rutile TiO2 (P42/mnm), Ru on Ti's site, charge -1, spin 1/2, about D2h symmetry, nucleus: Ru with 6 O at 2.00 to 2.05 Å, part of the defect and with the most spin
functional: r2SCAN on HSE06 geometries
remark: transition-metal guests' couplings missed their lab check; the orbital term is left out, and may be large
¹⁰¹Ru isotropic hyperfine constant: 84.4 MHz
¹⁰¹Ru anisotropic hyperfine constant b (A∥ = a + 2b): 26.6 MHz